Computed values

Formula & Space group & Case & Functional & Result \\
\hline
Al$_{2}$Cr$_{7}$ & P-3m1, #164 & - & PET-OMat-S (machine-learned potential) & lowest zone-center optical phonon frequency (negative if imaginary) 150.0 cm-1 \\
Cu2Ag5 & C2/m & on the lattice of Pt2Ag5 & PBEsol & D(E) averaged from about 0.2 eV below to about 0.2 eV above E$_{F}$ 0.283 states/eV per atom \\
Li2MgHgF6 & R3 & - & optB86b-vdW & calculated lowest direct bandgap 3.076 eV \\
ordered Ga$_{0.75}$Al$_{0.25}$P$_{0.75}$As$_{0.25}$ & Pmm2, #25 & - & HSE06 & calculated lowest direct bandgap 2.196 eV \\
GeLaRu & P6$_{3}$/mmc, #194 & - & r²SCAN & D(E) averaged from about 0.2 eV below to about 0.2 eV above E$_{F}$ 0.681 states/eV per atom; orientationally averaged unscreened plasma frequency 4.036 eV; basal-plane Drude plasma energy ħω_p 4.271 eV; Drude plasma energy ħω_p along the c axis 3.521 eV; ρ$_{0λ}$ averaged over transport directions 15.86 10⁻¹⁶ Ω m²; basal-plane ρλ 14.99 10⁻¹⁶ Ω m² \\
TiTa3 & P4/mmm & - & PBEsol & lowest zone-center optical phonon frequency (negative if imaginary) 64.97 cm-1 \\
Zn7S6Se & R3m & - & PET-OMAD-S+D3(BJ) (machine-learned potential) & lowest zone-center optical phonon frequency (negative if imaginary) 33.32 cm-1; directionally averaged lattice thermal conductivity κ$_{L}$ at 300 K 21.46 W/m·K; phonon thermal conductivity κ$_{ph}$ in the plane normal to c at 300 K 21.96 W/m·K; c-axis phonon thermal conductivity κ$_{ph}$ at T = 300 K 20.46 W/m·K; directionally averaged lattice thermal conductivity at 300 K without isotope scattering 23.09 W/m·K \\
AlGa$_{3}$O$_{8}$Ti & Cm, #8 & - & PET-MAD-S 1.6 (machine-learned potential) & cell volume per atom 10.9 Å3/atom \\